{"formula": "Ge2SSe", "sg": "Pmc21", "case": "sheet, 3 layers", "xc": "SCAN", "mean electron mass [m_e]": 1.69}
{"formula": "MoSeTe", "sg": "P63mc", "case": "sheet, 2 layers", "xc": "rev-vdW-DF2", "remark": "doubtful", "mean electron mass [m_e]": 0.65}
{"formula": "tetragonal Cu2ZnBr4", "sg": "P-42m", "xc": "GFN1-xTB (tight binding)", "mean electron mass [m_e]": 0.53}
{"formula": "triclinic Bi2IBr5", "sg": "P1", "xc": "HSE06+D3(BJ)", "mean electron mass [m_e]": 0.61}
{"formula": "triclinic LiAg3Hg2Si2Se8", "sg": "P1", "xc": "GGA-PBEsol", "remark": "doubtful: the gap is so narrow that the bands may be inverted", "mean electron mass [m_e]": 0.08}
{"formula": "Na3Sr3AsPSb", "sg": "P-6", "xc": "GGA-PBEsol", "mean electron mass [m_e]": 0.15}
{"formula": "orthorhombic Cs2SnBr2Cl2I2", "sg": "Fmmm", "xc": "r²SCAN", "mean electron mass [m_e]": 0.41}
{"formula": "monoclinic Sn2SiGeN4", "sg": "Cm", "xc": "HSE", "mean electron mass [m_e]": 0.29}